Computed values

compound	symmetry	system	method	remark	result
gas-phase dissociation Te(NEt2)(OH)⁻ → Te(NEt2)⁻ + OH	-	-	ωB97M-V//ωB97X-D3(BJ)	not checked against measurements	reaction energy for dissociation at 0 K 1.66 eV
TiSi2	Cmcm	Al migration by the interstitial mechanism, axes a < c < b	PBEsol on r²SCAN geometries	not checked against measurements	barrier to migration parallel to the (010) plane 1.09 eV; migration energy for three-dimensional diffusion 1.97 eV; highest saddle-point energy along the Al diffusion path relative to bulk Al 5.43 eV
amorphous In-Ga-Zn oxide (In:Ga:Zn = 3:2:1)	-	In atom (bonded to 5 O; 3.86 Å from the defect) at an O vacancy (charge +2; the missing O was bonded to 1 In and 2 Ga; nearest metals In at 1.9 Å, Ga at 2.2 Å, Ga at 2.7 Å, Ga at 3.4 Å and Ga at 3.5 Å)	r2SCAN meta-GGA	not checked against measurements; a learned potential made the glass; includes a lasting rearrangement of the glass; without the cell's charged background, about 0.2 eV higher per unit of positive charge; with the core hole its sign may differ	In 1s BE shift (initial state only) vs. mean In BE of the defect-free film 0.34 eV; initial-state indium 1s core-electron binding energy minus that of the same atom without the defect 0.22 eV
4H-SiC	P63mc	Mg on Si's site next to O on C's site, in its lowest form at each charge	HSE06 hybrid DFT	not checked against measurements	(+1/0) charge transition level above the VBM at -1.5% hydrostatic volume change 0.358 eV; (+1/0) charge transition level above the VBM at +1.5% hydrostatic volume change 0.360 eV; Fermi level above E_V at which the stable charge state changes between +1 and 0, with -2% biaxial strain in the (001) plane 0.328 eV; Fermi level above E_V at which the stable charge state changes between +1 and 0, with +2% biaxial strain in the (001) plane 0.255 eV; (+1/0) charge transition level above the VBM at -1% strain under uniaxial stress along [100], most favorable defect orientation 0.345 eV; (+1/0) charge transition level above the VBM at +1% strain under uniaxial stress along [100], most favorable defect orientation 0.342 eV
6-layer stack of BN in Ab Ca Ab Bc Ca Ab stacking	-	bottom-up stacking notation, uppercase anions	r²SCAN+rVV10	-	lattice constant set equal to that of the freestanding monolayer 2.498 Å; electrostatic potential jump from the vacuum below to the vacuum above 374.2 mV; out-of-plane polarization P_2D (positive upward) 3.313 pC/m
a-InZnO (In:Zn = 1:1)	-	In atom (bonded to 5 O at 2.10 to 2.22 Å) (the lower in coupling of 2 such), defect-free quenched configuration #7	r²SCAN with semicore states	such values missed their lab check, which had only other elements; a learned potential made the glass; the sign means little, as η is near 1	¹¹⁵In nuclear quadrupole coupling constant (C_Q) 200 MHz
the gas-phase reaction Hf(MeCp)2(CH3)2 + SiF(OH)(OSiH3)2 → Hf(OSiF(OSiH3)2)(MeCp)(CH3)2 + MeCpH	-	second reactant: a molecular model of a silanol beside a fluoride; surface modeled: silica; MeCpH: 1-methylcyclopentadiene	r²SCAN-D4//ωB97X-D3(BJ)	not checked against measurements	Δ_rH(298 K) -24.3 kJ/mol
hydroxylated m-HfO2(-111) (2.3 terminal OH and 2.3 μ-OH per nm²)	-	band of the rock of CH2 bonded to two C (mixed with the rock of CH3 bonded to C; one mode per cell) at the reacting site after the step O-H* + Ru(EtCp)(dmpd) → O-Ru(EtCp)* + Hdmpd (dmpd = 2,4-dimethylpentadienyl), 1.3 nm² surface cell	r²SCAN+rVV10	such values missed their lab check in r2SCAN+rVV10; the product may have lower forms	harmonic normal-mode frequency 790 1/cm; harmonic band position after H → D exchange 614 1/cm
reaction Ir(EtCp)(chd)* → Ir(cyclo[C(CHCH3)CHCHCHCH])(chd)* + H* on Ir(211) precovered with 7.7 CO per nm²	-	1.82 nm² cell, chd: 1,3-cyclohexadiene	harmonic transition-state theory on r²SCAN+rVV10//rev-vdW-DF2	the same calculation in rev-vdW-DF2 missed its lab check on clean surfaces' barriers; an adsorbate's ring lies on the surface, and has nearly left its metal; the barrier may be far too high, as the path may not begin at the reactant's lowest pose; may be too fast, as any rise to the separated fragments isn't counted	log10(k_f/s⁻¹) at 200 °C -0.1; log10(k_f/s⁻¹) at 300 °C 2.1; log10(k_f/s⁻¹) at 400 °C 3.6
O vacancy near the interface of SiO2 on the ±c polar faces of 4H-SiC	-	3.1 Å into the amorphous SiO2 from interface 1, the Si face, (0001), of 4H-SiC against SiO2, total charge +1, reaction: Si-H-Si → Si-Si + H on a nearby anion	r2SCAN meta-GGA	one path at one site in one model; only H's modes are counted; not checked against measurements	zero-point vibrational energy (ZPVE) correction to the forward barrier height, with H -0.064 eV; zero-point energy contribution to the forward reaction barrier for deuterium -0.045 eV; zero-point correction to the reverse barrier with hydrogen -0.130 eV; zero-point correction to the reverse barrier with deuterium -0.092 eV; ZPE correction to the reaction energy (H) 0.066 eV; ZPE correction to the reaction energy (D) 0.047 eV
amorphous Al2SiO5	-	reaction Al-O + NH3 → Al-NH2 + H-O of one molecule with one Al-O bond, at the bond with the lowest transition state found	r²SCAN on r²SCAN+rVV10 geometries	barely checked against measurements; a learned potential made the glass; probably about 0.2 eV too low, to judge by coupled cluster on molecules; the search is unsure in glasses with a metal; the attacked bond doesn't fully break; includes the molecule's move from another atom, where it may react more easily	E_a (from the molecule's lowest state next to the bond) 1.41 eV
unsupported 6-cation-layer ZrO2 (-111) slab cleaved from the monoclinic P21/c phase	-	1 Zr replaced by Ba in the middle of the film, with 1 O vacancy, per 44 Å² cell, no adsorbates	r²SCAN+rVV10	not checked against measurements	mean effective coordination number (ECoN) of Ba 6.8; average Ba–ligand distance in the first coordination shell 2.595 Å; average q_Bader(Ba) 1.55 e; min. V_O–Ba spacing 1.41 Å; mean Δ(bond vector) far from dopants 0.03 Å
antipolar o-Hf0.5Zr0.5O2 (001) film (Pbca, freestanding, 6 cation layers thick)	-	indexed on a 10.0 × 5.2 × 5.1 Å cell, Hf and Zr in alternate planes, bare, doped with 1 Ti for Hf per 53 Å² cell, dopants in the middle layers	r²SCAN+rVV10	not checked against measurements; the k-mesh can miss a band edge	IP (average of both sides) 7.06 eV; mean electron affinity of the two faces 3.92 eV; calculated E_gap (counting any surface states) 3.15 eV
reaction Ni(CH2CHCH2)(Cp)* → Ni(CH2CHCH)(Cp)* + H* on Ni-terminated δ-Ni2Si(100) (axes b < a < c) precovered with 7.6 H per nm²	-	supercell area of 1.05 nm²	RPBE//rev-vdW-DF2	the barrier may be too high, as the path starts above the reactants' lowest state; the layer rearranges into a higher form than its reference, and a lower one may exist; it binds differently on the clean surface	ΔE_TS relative to the clean surface (gas-phase reference for both) 2.13 eV
third transition state in the aqueous cleavage of the Si-C bond of SiF3-CF3 (a cluster model of a low-k film, as made or after a plasma) by F⁻	-	3 further explicit waters, etchant at 1 mol/L, associative path; at this point: Si-C breaks and H transfer	B3LYP-D4/C-PCM	-	Si–C distance to the leaving group 2.836 Å; imaginary frequency (absolute value) 303 1/cm
amorphous In-Ga-Zn oxide (In:Ga:Zn = 1:4:1)	-	Ga atom (bonded to 4 O; to 5 O without the defect; 2.50 Å from the defect) at interstitial H (charge -1; as a hydroxyl; nearest metals Ga at 2.5 Å, Ga at 2.5 Å, Ga at 2.7 Å, Ga at 2.9 Å and Zn at 2.9 Å)	LAK on r²SCAN geometries	such values missed their lab check; a learned potential made the glass; metals trap two of the electrons, and in HSE06 such forms are almost never as stable as charge +1; includes a lasting rearrangement of the glass	⁷¹Ga quadrupole coupling C_Q (eQV_zz/h) -21.7 MHz